Simulation summary

- K2LiScBr6 (P4/mcc): LDA energy relative to the I4/m ordering 30.71 meV atom⁻¹
- Sr2RuMnO6 (P4/mbm): mBEEF (remark: doubtful: it includes the strain energy of another functional's geometry) energy relative to the I4/m ordering -48.96 meV atom⁻¹
- Sr2CrTaO6 (P4/mcc): PBEsol+U (remark: not the ground state; doubtful: it includes the strain energy of another functional's geometry) energy relative to the I4/m ordering 32.97 meV atom⁻¹
- Sr2ScNbO6 (P4/mcc): AM05 (remark: doubtful: it includes the strain energy of another functional's geometry) energy relative to the I4/m ordering 20.74 meV atom⁻¹
- ScPb2TaO6 (P4/mcc): PBEsol energy relative to the I4/m ordering 23.45 meV atom⁻¹